With MACE-MPA-0 (machine-learned potential), we obtain for InGaAl2P3N (Pm) an energy relative to the composition-weighted average of InGaAl2N4 and InGaAl2P4 in their Pm forms of 104.9 meV/atom.